Simulation summary

## AlN (P63mc) at a doping level of 1.3×10²¹ cm⁻³ (2.78% substitution of N by P), periodic array of neutral dopants, at the undoped r2SCAN lattice, no spin-orbit coupling
LAK on r2SCAN geometries results
remark: not checked against measurements; the valence band edge is ill-defined
calculated average in-gap impurity band energy relative to the VBM: 0.49 eV
calculated E$_{min}$ − E$_{VBM}$ for the impurity band in the gap: 0.15 eV
calculated energy above the VBM of the top of the impurity band in the bandgap: 0.73 eV
occupancy of the in-gap impurity band: 100 %
in-gap IB weight on P: 36 %
in-gap IB weight on the NN atoms of P: 14 %

## 2H-WS$_{2}$:C (P63/mmc, [C] = 7.7×10²⁰ cm⁻³, 2.08% of S sites), bulk layered crystal, periodic array of neutral dopants, at the undoped r2SCAN+rVV10 lattice, no spin-orbit coupling
TASK on r2SCAN+rVV10 geometries results
remark: not checked against measurements; the valence band edge is ill-defined
calculated average in-gap impurity band energy relative to the VBM: 0.44 eV
calculated E$_{min}$ − E$_{VBM}$ for the impurity band in the gap: 0.39 eV
calculated energy above the VBM of the top of the impurity band in the bandgap: 0.54 eV
occupancy of the in-gap impurity band: 0.0 %
in-gap IB weight on C: 20 %
in-gap IB weight on the NN atoms of C: 12 %

## SiGe (F-43m) with Cd on 6.25% of the Si sites (1.5×10²¹ cm⁻³), ordered alloy, periodic array of neutral dopants, at the undoped r2SCAN lattice, no spin-orbit coupling
LAK on r2SCAN geometries results
remark: not checked against measurements; its carriers are neither clearly free nor bound; the valence band edge is ill-defined
calculated average in-gap impurity band energy relative to the VBM: 0.16 eV
calculated E$_{min}$ − E$_{VBM}$ for the impurity band in the gap: -0.13 eV
calculated energy above the VBM of the top of the impurity band in the bandgap: 0.57 eV
occupancy of the in-gap impurity band: 40 %
in-gap IB weight on Cd: 14 %
in-gap IB weight on the NN atoms of Cd: 36 %

## F-43m SiGe host with cadmium incorporated at 1.56% of the germanium lattice positions (3.7×10²⁰ cm⁻³), ordered alloy, periodic array of neutral dopants, at the undoped r2SCAN lattice, no spin-orbit coupling
r2SCAN results
remark: not checked against measurements; its carriers are neither clearly free nor bound; the valence band edge is ill-defined
calculated average in-gap impurity band energy relative to the VBM: 0.11 eV
calculated E$_{min}$ − E$_{VBM}$ for the impurity band in the gap: 0.02 eV
calculated energy above the VBM of the top of the impurity band in the bandgap: 0.27 eV
occupancy of the in-gap impurity band: 31 %
in-gap IB weight on Cd: 12 %
in-gap IB weight on the NN atoms of Cd: 20 %

## In$_{2}$O$_{3}$ (Ia-3) doped with sulfur to 4.8×10²⁰ cm⁻³ (1.04% of the oxygen sites), periodic array of neutral dopants, at the undoped r2SCAN lattice, no spin-orbit coupling
LAK on r2SCAN geometries results
remark: not checked against measurements
calculated average in-gap impurity band energy relative to the VBM: 0.29 eV
calculated E$_{min}$ − E$_{VBM}$ for the impurity band in the gap: 0.20 eV
calculated energy above the VBM of the top of the impurity band in the bandgap: 0.39 eV
occupancy of the in-gap impurity band: 100 %
in-gap IB weight on S: 22 %
in-gap IB weight on the NN atoms of S: 7 %

## F-43m GaSb host with carbon incorporated at 3.12% of the gallium lattice positions (5.5×10²⁰ cm⁻³), periodic array of neutral dopants, at the undoped r2SCAN+rVV10 lattice, no spin-orbit coupling
TASK on r2SCAN geometries results
remark: not checked against measurements; its carriers are neither clearly free nor bound
calculated average in-gap impurity band energy relative to the VBM: 0.64 eV
calculated E$_{min}$ − E$_{VBM}$ for the impurity band in the gap: 0.00 eV
calculated energy above the VBM of the top of the impurity band in the bandgap: 0.80 eV
occupancy of the in-gap impurity band: 51 %
in-gap IB weight on C: 13 %
in-gap IB weight on the NN atoms of C: 38 %

## Ti-substituted Ge (Fd-3m, dopant site fraction 3.12%, dopant density 1.4×10²¹ cm⁻³), periodic array of neutral dopants, at the undoped r2SCAN lattice, no spin-orbit coupling, conduction band edge taken at L
r2SCAN results
remark: not checked against measurements
calculated average in-gap impurity band energy relative to the VBM: 0.76 eV
calculated E$_{min}$ − E$_{VBM}$ for the impurity band in the gap: 0.56 eV
calculated energy above the VBM of the top of the impurity band in the bandgap: 0.82 eV
occupancy of the in-gap impurity band: 0.0 %
in-gap IB weight on Ti: 72 %
in-gap IB weight on the NN atoms of Ti: 5 %

## In$_{2}$O$_{3}$ (cubic, Ia-3) with 6.25% Bi occupancy of the In sublattice (1.9×10²¹ cm⁻³), periodic array of neutral dopants, site beside 6 O, at the undoped r2SCAN lattice, site symmetry -3, no spin-orbit coupling
TASK on r2SCAN geometries results
remark: not checked against measurements; another form is close in energy, and other methods may prefer it
calculated average in-gap impurity band energy relative to the VBM: 1.07 eV
calculated E$_{min}$ − E$_{VBM}$ for the impurity band in the gap: 0.76 eV
calculated energy above the VBM of the top of the impurity band in the bandgap: 1.14 eV
occupancy of the in-gap impurity band: 100 %
in-gap IB weight on Bi: 25 %
in-gap IB weight on the NN atoms of Bi: 62 %

## crystalline Si$_{3}$Ge (P-4m2) with 7.5×10²⁰ cm⁻³ of Mg impurities at 2.08% Si-site occupancy, ordered alloy, periodic array of neutral dopants, site beside 2 Si and 2 Ge, at the undoped r2SCAN lattice, site symmetry mm2, no spin-orbit coupling
TASK on r2SCAN geometries results
remark: not checked against measurements; its carriers are neither clearly free nor bound; the valence band edge is ill-defined
calculated average in-gap impurity band energy relative to the VBM: 0.08 eV
calculated E$_{min}$ − E$_{VBM}$ for the impurity band in the gap: -0.10 eV
calculated energy above the VBM of the top of the impurity band in the bandgap: 0.29 eV
occupancy of the in-gap impurity band: 23 %
in-gap IB weight on Mg: 3 %
in-gap IB weight on the NN atoms of Mg: 31 %